First-principles data

wurtzite ZnO doped with Al (4.17% of cation sites), charge-compensated by cation vacancies (2.08% of cation sites), zero pressure, one Zn45Al2O48 SQS, single-domain state
functional: LDA
remark: the same calculation in r2SCAN+rVV10 missed its lab check
piezoelectric coefficient d33: 12.1 pm/V
piezoelectric coefficient d31: -5.9 pm/V
piezoelectric coefficient d15: -13.9 pm/V
substrate-clamped piezoelectric response d33,f along c: 6.06 pm/V

amorphous In-Zn oxide (In:Zn = 1:3), Zn atom (with a share of the trapped electrons; neighbours O at 1.95 and 1.96 Å; nearest metal In at 2.72 Å; 1.53 Å from the defect) at an O vacancy with one H 3.5 Å away (charge -1; as H on metal; the missing O was bonded to 1 In and 3 Zn; the metals nearest to the vacant site are Zn at 1.5 Å, Zn at 2.0 Å, Zn at 2.1 Å, In at 2.1 Å and In at 3.5 Å)
functional: r2SCAN ΔSCF
remark: not checked against measurements; a learned potential made the glass; it may ionize in a larger cell; metals trap two of the electrons, and in HSE06 such forms are almost never as stable as charge +1; without the cell's charged background, about 0.2 eV higher per unit of positive charge
Zn 2p binding energy relative to the average for zinc in the defect-free film: 0.26 eV

otherwise clean InN(10-10), reaction H2(g) + Cl* → H* + HCl(g) (exchange with a surface group; the molecule's H atom bonds to the surface group's Cl atom, and the rest of the molecule stays on the surface) at a surface In atom, a neighbouring N bears H, 1.61 nm² cell
functional: r2SCAN+rVV10
remark: not checked against measurements
adsorption energy before reaction (negative if bound): -0.16 eV
overall reaction energy, from separated reactants to separated products: 1.31 eV
E(adsorbed products) − E(separated reactants), before desorption: 1.03 eV
E_des (product): 0.28 eV

a bilayer of WSSe (Se-W-S from the bottom) on WSSe (S-W-Se from the bottom) in AbA BcB stacking, under a vertical pressure of 1 GPa, sites lettered from the bottom, anions in capitals
functional: optB86b-vdW
remark: not checked against measurements; sensitive to the choice of valence shells
interlayer separation measured between the facing planes of atoms: 3.125 Å

(100) surface of LiF, ligand transfer F* + Al(CH3)2(OCH3) → OCH3* + AlF(CH3)2, which hands OCH3 to a top Li atom (originally bonded to 5 F), 1.18 nm² surface cell
functional: r2SCAN+rVV10
Bader charge on the reacting F atom in the transition state: -0.92 e
Bader charge on the reacting Al atom in the transition state: 2.49 e
Bader charge on the reacting O atom in the transition state: -1.38 e

a Si vacancy near the interface of SiO2 on 4H-SiC(1-100), 0.2 Å into the 4H-SiC from interface 2, at a site bonded to 3 C + 1 O
functional: HSE06
remark: one site in one model; the defect moves or rebonds away from this site
integrated spin density in charge state +2: 0.00 μ_B
shortest distance between neighboring atoms across the vacancy, O-C, charge state +2: 1.32 Å

the gas-phase dissociation SnCl3(OEt) → SnCl3 + OEt
functional: CCSD(T)//ωB97X-D3(BJ)
remark: not checked against measurements; a structure keeps a stray imaginary mode
bond cleavage energy at 0 K: 3.25 eV

Zn-on-Hf substitutional defect near the amorphous HfO2/amorphous In3GaZn2O8 heterointerface, depth 2.0 Å in a-HfO2 from interface 1, CN(O) = 8, EF at the a-In3GaZn2O8 VBM, chemical potentials from hcp Zn and hcp Hf
functional: r2SCAN
remark: one site in one model; includes a wider rearrangement of the stack; not checked against measurements
formation energy of the defect with charge q = 0: 8.87 eV

non-crystalline In–Ga–Zn oxide with [In]:[Ga]:[Zn] = 1:1:2, O atom (bonded to 1 Ga and 2 Zn; 3.73 Å from the defect) at interstitial H (charge +1; as a hydroxyl; nearest metals Ga at 2.4 Å, Zn at 2.5 Å, Ga at 2.7 Å, Zn at 2.8 Å and In at 2.9 Å)
functional: r2SCAN
remark: not checked against measurements; a learned potential made the glass; without the cell's charged background, about 0.2 eV higher per unit of positive charge; with the core hole its sign may differ
initial-state O 1s core-level binding energy shift relative to the O average in the defect-free film: -0.37 eV
O 1s BE shift (initial state only, same atom, defective minus pristine): 0.10 eV

β-silicon nitride, S(N) defect, N 2c site on the threefold axis, -1 charge state, free-carrier scattering neglected, defect concentration 1 × 10²⁰ cm⁻³, directionally averaged
functional: HSE06 (partly with r2SCAN force constants) + T-matrix and Boltzmann transport
remark: the same calculation in r2SCAN missed its lab check on dopants that give free carriers; the defect's scattering is probably a little low; this method makes the pure crystal's conductivity far too high
κL (300 K, boundary MFP 20 nm): 17.2 W/m-K
κL (300 K, boundary MFP 100 nm): 33.6 W/m-K
κL (300 K, boundary MFP 1000 nm): 63.7 W/m-K

bare Si0.5Ge0.5(100) in the p(2×2) buckled-dimer reconstruction, F atom (in F3S; bonded to S; F-S 1.60 Å) of reacted SF6 (split into F3S (on Ge), F (on Ge) and 2 × F (on Si)), adsorbate coverage of 0.82 per nm²
functional: PBEsol ΔSCF on r2SCAN+rVV10 geometries
remark: not checked against measurements; one random arrangement of the alloy; other products may be lower; less sure, as electrons probably drifted into a level that the hole pulls down
chemical shift ΔEb of the fluorine 1s binding energy relative to fluorine bonded to sulfur in SF6 vapour: -3.88 eV

zinc-blende GaAs (space group F-43m), Ti on Ga's site, charge 0, spin 1/2, about D2d symmetry, nucleus: As with 4 Ga at 2.45 to 2.46 Å, 6.18 Å from the atom with the most spin, mean of 4 alike
functional: HSE06
⁷⁵As nuclear quadrupole coupling constant: 2.07 MHz
asymmetry parameter η: 0.32
∫(ρ↑ − ρ↓) dV over the atom's Voronoi cell: -0.002 electrons
site-projected net spin of p character (PAW sphere): -0.001 electrons

amorphous Ga-Zn oxide (Ga:Zn = 1:2), Ga atom (bonded to 4 O; 3.80 Å from the defect) at interstitial H (charge -1; as a hydroxyl; nearest metals Zn at 2.5 Å, Ga at 2.5 Å, Zn at 2.6 Å, Zn at 2.7 Å and Zn at 3.0 Å)
functional: LAK on r2SCAN geometries
remark: such values missed their lab check; a learned potential made the glass; metals trap two of the electrons, and in HSE06 such forms are almost never as stable as charge +1; includes a lasting rearrangement of the glass
⁷¹Ga C_Q: 16.2 MHz

monoclinic ZrO2 (space group P21/c), Cr on Zr's site, charge -1, spin 3/2, about C1 symmetry, nucleus: O with 3 Zr at 2.08 to 2.14 Å, 2.79 Å from the atom with the most spin
functional: HSE06
site-projected net spin of p character (PAW sphere): 0.008 electrons

t-Hf0.5Zr0.5O2:Sr (P42/nmc) with 6.25% Sr on the cation sublattice and 3.12% charge-compensating V_O on the O sublattice, lattice-matched to the polar phase's (111) plane under -2% biaxial strain, own minimum-energy orientation, cation disorder from a single Hf15Zr15Sr2O62 SQS
functional: LDA
remark: the same calculation in r2SCAN+rVV10 missed its lab check; the tetragonal cell is distorted, and is tetragonal only on average
film energy relative to the polar orthorhombic phase (Pca2_1) film: -45.8 meV per formula unit

baddeleyite-type HfO2, Tc on Hf's site, charge +2, spin 1/2, about C1 symmetry, nucleus: Hf with 7 O at 2.02 to 2.27 Å, 3.32 Å from the atom with the most spin
functional: PBEsol on HSE06 geometries
remark: hardly checked against measurements for such a metal; the isotropic part lacks core polarization
¹⁷⁷Hf isotropic hyperfine parameter a_iso: 9.08 MHz
axial part (A∥ − A_iso)/2 of the ¹⁷⁷Hf hyperfine tensor: 0.84 MHz

S diffusion into the Si-terminated IrSi(011) surface, with b < a < c, S loading of 1.3 atoms/nm², from the most stable site in the first 2.15 Å beneath the surface to the most stable site 2.15–4.3 Å beneath it
functional: BEEF-vdW + harmonic transition-state theory on rescaled rev-vdW-DF2 geometries and vibrations
remark: not checked against measurements; metastable, as a structure with a displaced host atom lies over 1 eV lower; a whole plane shifted sideways, so it may depend on the slab's size
log10 k (k in s⁻¹) at 200 °C: -0.4
log10 k (k in s⁻¹) at 300 °C: 2.0
log10 k (k in s⁻¹) at 400 °C: 3.7

3C-gallium phosphide, Si(Ga)–V(P), charge +1, spin 1/2, about Cs symmetry, nucleus: Ga with 4 P at 2.36 to 2.37 Å, 7.66 Å from the atom with the most spin, mean of 2 alike
functional: PBEsol on HSE06 geometries
remark: this charge is never the stable one; the isotropic part lacks core polarization
⁶⁹Ga isotropic hyperfine coupling: 36.7 MHz
b(⁶⁹Ga) (axial hf term, A∥ = a + 2b): 2.57 MHz

an As vacancy near the interface of Al2O3 on As-terminated GaAs(001), 9.4 Å into the GaAs from interface 1, the upper As-terminated (001) face of GaAs against Al2O3, at a site bonded to 4 Ga, Fermi level at the VBM of GaAs, against grey As
functional: HSE06
remark: one site in one model; not checked against measurements
formation energy of the defect with charge q = +3: 3.08 eV
formation energy of the defect with charge q = +2: 3.20 eV
formation energy of the defect with charge q = +1: 2.92 eV
formation energy of the defect with charge q = 0: 3.68 eV
formation energy of the defect with charge q = -1: 4.33 eV

bixbyite indium oxide (space group Ia-3), vanadium-for-In substitution, charge +1, spin 1/2, on the In site with 6 O at a mean 2.19 Å, about C2 symmetry, nucleus: In with 6 O at 2.15 to 2.35 Å, 3.37 Å from the atom with the most spin, mean of 2 alike
functional: HSE06
CQ(¹¹⁵In): 213 MHz
asymmetry parameter η: 0.37
∫(ρ↑ − ρ↓) dV over the atom's Voronoi cell: 0.002 electrons
s-projected spin magnetization within the atom's PAW sphere: 0.001 electrons

conversion of W(C6H6)2(g) + 6 H2(g) into elemental W(s) + 6 C2H4(g)
functional: optB88-vdW//rev-vdW-DF2
remark: this method missed its lab check, putting depositions too far uphill
ΔEel for the reaction: -1.27 eV
thermodynamic driving force as ΔG of reaction at 200 °C, each gas at 1 bar: -0.96 eV
thermodynamic driving force as ΔG of reaction at 300 °C, each gas at 1 bar: -1.06 eV
thermodynamic driving force as ΔG of reaction at 400 °C, each gas at 1 bar: -1.15 eV

a-Ga-Zn-O (cation ratio Ga:Zn = 5:1), Zn atom (bonded to 5 O at 1.91 to 2.45 Å), pristine structure from quench run 3
functional: LAK on r2SCAN geometries
remark: such values missed their lab check; a learned potential made the glass
⁶⁷Zn C_Q: 19.1 MHz

α-Al2O3 (space group R-3c), interstitial Ru, charge +3, spin 1/2, about C1 symmetry, nucleus: Al with 6 O at 1.85 to 1.99 Å, 3.37 Å from the atom with the most spin, the lower in isotropic coupling's size of 2 such
functional: DD-PBE0 on HSE06 geometries
remark: the isotropic part lacks core polarization
²⁷Al Fermi contact coupling A_iso: 7.66 MHz
axial part b of the aluminum-27 hyperfine interaction (A∥ = A_iso + 2b): 1.20 MHz

elementary step CH3CH(CH2)CH3* → CH3C(CH2)CH3* + H* on the Al/Cu-terminated θ-CuAl2(101) surface
functional: harmonic transition-state theory on rev-vdW-DF2
remark: this method missed its lab check on barriers
200 °C forward rate constant, log10(k/s⁻¹): 3.1
300 °C forward rate constant, log10(k/s⁻¹): 4.8
400 °C forward rate constant, log10(k/s⁻¹): 6.0
log10 of the reverse rate constant in s⁻¹ at 300 °C, per site at unit coverages: 7.5